{"compound": "monoclinic Cs2Ge2Cl3Br3", "space_group": "Cm, #8", "method": "DFT-LDA", "mean atomic volume [Å3/atom]": 29.6}
{"compound": "hexagonal ScNbAs2", "space_group": "P-6m2, #187", "system": "under 7.5 GPa", "method": "HSE06 hybrid DFT", "theoretical band-gap energy [eV]": 0.00}
{"compound": "tetragonal HfTiSnSiO8", "space_group": "I-4m2, #119", "system": "under 4 GPa", "method": "SevenNet-0 (machine-learned potential)", "mean atomic volume [Å3/atom]": 11.4}
{"compound": "Ga5Al3N8", "space_group": "P3m1", "system": "-1% uniaxial strain along [1-100]", "method": "DFT (PBEsol)", "average lateral strain [%]": 0.249}
{"compound": "cubic LiGaIr4O8", "space_group": "F-43m, #216", "method": "DFT (PBE)", "D_calc [g/cm^3]": 9.852, "average nearest-neighbour interatomic distance [Å]": 2.032, "lattice parameter along the a axis [Å]": 8.691, "average distance from the Ga site to its 4 nearest neighbors [Å]": 1.997}
{"compound": "trigonal Hf3S4Se2", "space_group": "P-3m1, #164", "system": "biaxially strained by +1.5% in the (0001) plane", "method": "SevenNet-0+D3(BJ) (machine-learned potential)", "mean atomic volume [Å3/atom]": 22.6}
{"compound": "vacancy-ordered double perovskite cesium tin(IV) iodide", "system": "biaxially strained by +0.75% in the (001) plane", "method": "DFT (PBEsol)", "strain energy E_s [meV atom⁻¹]": 0.149, "mean in-plane stress (negative in compression) [GPa]": 0.086}
{"compound": "cubic PbSrRu2O6", "space_group": "Fm-3m, #225", "method": "MACE-MPA-0 (machine-learned potential)", "enthalpy of formation [eV atom⁻¹]": -1.46}
{"compound": "Nb2O5", "space_group": "Pmm2", "system": "+1% biaxial strain in the (010) plane", "method": "DFT-LDA", "theoretical E_g^dir [eV]": 1.985, "experimental value": "unstrained Nb2O5 (orthorhombic, Pbam): band gap 3.5 eV"}
{"compound": "trigonal Zn6S5Se", "space_group": "P3m1, #156", "method": "LAK", "theoretical E_g^dir [eV]": 2.677}
{"compound": "HfNb5N6", "space_group": "P-6m2", "method": "PET-MAD-S 1.6 (machine-learned potential)", "bulk elastic modulus [GPa]": 248}
{"compound": "cubic Ba2AgSb", "space_group": "Fm-3m, #225", "method": "AM05", "lowest optical-branch frequency at the BZ center (negative for an imaginary mode) [1/cm]": 55.59}
{"compound": "tetragonal NaI3", "space_group": "I4/mmm, #139", "method": "vdW-DF", "remark": "doubtful", "density of states within about 0.2 eV of the Fermi energy [states/eV per atom]": 0.621}
{"compound": "orthorhombic NbMoO4", "space_group": "Cmmm, #65", "method": "DFT (PBE)", "D_calc [g/cm^3]": 6.046, "average nearest-neighbour interatomic distance [Å]": 2.009, "lattice parameter along the a axis [Å]": 6.993, "lattice parameter b [Å]": 7.031, "c lattice constant [Å]": 2.825, "average distance from the Nb site to its 6 nearest neighbors [Å]": 2.054}
{"compound": "CoPtFe", "space_group": "P3m1", "method": "PET-OMat-S (machine-learned potential)", "elastic stiffness c11 [GPa]": 281.6, "elastic stiffness c12 [GPa]": 115.1, "elastic stiffness c13 [GPa]": 131.2, "elastic stiffness c33 [GPa]": 318.4, "elastic stiffness c44 [GPa]": 6.69}
{"compound": "ZnCl2", "system": "sheet, -1% biaxial strain in its plane", "method": "PET-MAD-S 1.6 (machine-learned potential)", "lowest optical-branch frequency at the BZ center (negative for an imaginary mode) [1/cm]": 122.0}